* bare Mo(110), surface Mo atom (bonded to 10 Mo, and to C and Mo of the adsorbate; 0.1 Å above the adsorbate-free surface's top heavy atom) beside intact adsorbed Mo(C6H6)2, coverage 0.89 per nm²: r2SCAN+rVV10 (remark: partly dissociated, with a bond stretched by over 18%; at best metastable, as a reacted form is lower) d$_{min}$(Mo–Mo) 2.66 Å, Mo-Mo bond length (max) 3.33 Å, surface–adsorbate Mo–C bond length 2.55 Å, d(Mo_surf–Mo_ads) 2.79 Å